Calculated properties

HSE06 on r2SCAN+rVV10 geometries run on layered hexagonal (held flat) Al0.75Sc0.25N with Y on 8.33% of the cation sites, clamped to the wurtzite phase's (0001) plane at -1% biaxial strain, one quasi-random Al32Sc12Y4N48 cell (remark: not checked against measurements) finished: total energy relative to the wurtzite-structure film = 337.7 meV per formula unit
PBE0-D3(BJ) run on the gas-phase reaction SiMe3Cl → SiMe3 + Cl finished: length of the Si-Cl bond to the dissociating ligand before dissociation = 2.082 Å, total Mayer-Wiberg bond order to the leaving ligand = 0.85, relaxed stretching force constant of the bond being broken = 248 N/m, net charge on the dissociating ligand in the undissociated reactant from Bader analysis = -0.79 e, electronic dissociation energy with fragments kept at their geometries in the reactant = 490 kJ/mol
RPBE//rev-vdW-DF2 run on adsorbed layer of B atoms on Co(0001), surface cell area 0.85 nm² (remark: not checked against measurements; may be far too high, as forms that rebuild the surface were set aside) finished: E_f per adsorbate at 9.4 nm⁻² (average, referenced to BH₃(g) and H₂(g)) = -0.83 eV
r2SCAN with half a core hole run on amorphous indium gallium zinc oxide with an atomic ratio of In:Ga:Zn = 1:1:4, O atom (neighbours Zn at 1.92 Å (which has 4 O), Zn at 1.97 Å (4 O), Zn at 1.98 Å (4 O), Zn at 1.99 Å (4 O)), quenched sample no. 2, free of defects, convolved with a 1 eV broadening function, energies calibrated on the observed peak of ZnO (remark: not checked against measurements; a learned potential made the glass) finished: O K-edge σ_abs at peak 1 of 3 = 1.23 Mb, O K-edge XAS intensity at the top of peak 2 of 3 (as a cross section) = 0.94 Mb, O K-edge XAS peak height (absolute cross section, 3rd of 3 peaks) = 0.64 Mb